Task: estimate the r2SCAN+SOC result for BaAuAgGe2 (I-4m2).
Answer: formation energy -0.45 eV/atom